anti-Ruddlesden-Popper Ca4Sb2O (space group I4/mmm), -3% biaxial strain in the (001) plane; GGA-PBEsol; frequency of the lowest Γ-point optical mode (negative values denote imaginary frequencies) -53.41 cm^-1
tetragonal In2PAs (space group P-4m2); GGA-PBEsol; unit-cell parameter a 4.231 Å; length of lattice vector c 5.970 Å; mass per unit volume 5.214 g/cm³; mean distance to the closest neighbouring atom 2.575 Å; minimum first-shell coordination distance d_min of As 2.618 Å; maximum distance from As to its first-shell neighbors 2.618 Å
witherite (barium carbonate); GLLB-SC; conduction-band effective mass 1.28 m_0
monoclinic Ga3NPAs (space group Cm), +2% biaxial strain in the (001) plane; GGA-PBEsol; N(E) within ~0.2 eV of EF 0.011 states/eV per atom; E_strain 7.276 meV atom⁻¹; average of the two in-plane principal stresses (tension taken as positive) 3.296 GPa